According to vdW-DF-cx, barium hexafluorotitanate (Fm-3m) has a ΔH_f of -3.77 eV/atom.
According to Stillinger-Weber (force field), Hg₂Cd₅S₆Se (Imm2) (-2% uniaxial strain along [100]) has a lowest zone-center optical phonon frequency (negative if imaginary) of 39.64 cm-1.